First-principles data

RPBE on rescaled r2SCAN geometries run on cubic Mo (molybdenum) [#229], Si_Mo-O_i pair, supercell, N_sites = 108 (remark: not checked against measurements; the interaction reaches far, so further shells and periodic images may matter; only an order of magnitude, with no vibrational entropy) finished: equilibrium log₁₀[c_pair/(c1 c2)] in dilute solution at 100 °C (c1 and c2 for unpaired atoms, all concentrations per host atom) = 11.0, equilibrium log₁₀[c_pair/(c1 c2)] in dilute solution at 400 °C (c1 and c2 for unpaired atoms, all concentrations per host atom) = 6.2
r²SCAN run on cubic Cu (copper) [#225], Ni_Cu-C_i pair, supercell, N_sites = 108 (remark: not checked against measurements; only an order of magnitude, with no vibrational entropy) finished: equilibrium log₁₀[c_pair/(c1 c2)] in dilute solution at 100 °C (c1 and c2 for unpaired atoms, all concentrations per host atom) = 7.9, equilibrium log₁₀[c_pair/(c1 c2)] in dilute solution at 400 °C (c1 and c2 for unpaired atoms, all concentrations per host atom) = 4.7